crystal	symmetry	method	result	observed
KAuSe	#67	HSE06 hybrid DFT	computed least direct gap 3.18 eV	-
Hg₂GeSe₄	#121	HSE06 hybrid DFT	computed least direct gap 1.38 eV	Hg2GeSe4 (low-temperature tetragonal, I-4): band gap = 1.17 eV
lead bromide	#58	r²SCAN+rVV10	formation energy -1.01 eV per atom	PbBr2 (orthorhombic, Pnma): formation enthalpy = -278.7 kJ/mol (298 K)
MgIn₂F₄	#139	r²SCAN+rVV10	density 4.90 g/cm³; cohesive energy 4.14 eV/atom	-